compound & symmetry & case & theory & remark & result \\
\hline
(11-20)-oriented ordered MgS0.6Se0.4 surface & R3m & 8.2 Å film & PET-OMat-S (machine-learned potential) & - & surface energy 0.47 J/m2 \\
rock-salt MgS & Fm-3m & neutral S interstitial, 32-atom cell, Mg-rich & DFT-PBE & doubtful: the cell, or its vacuum, may be too small for this result & defect formation energy 5.43 eV \\
Lu2Pd2Pb & P4/mbm & neutral Lu vacancy, 30-atom cell & DFT-PBEsol & - & density of states within about 0.4 eV of the Fermi level 0.506 states/eV per atom \\
ordered Zr0.25Ti0.75Si2 & Amm2 & Ge-for-Si substitution (Ge_Si) (next to 2 Si, 4 Ti and 2 Zr), 1 in 24 & DFT-r2SCAN & - & density of states within about 0.4 eV of the Fermi level 0.267 states/eV per atom \\